compound; space group; theory; calculated direct band gap [eV]
trigonal SnSi₂C₃; P3m1; DFT-PBE; 2.549
trigonal CdIn₂SnO₆; P-3m1; DFT-HSE06; 0.732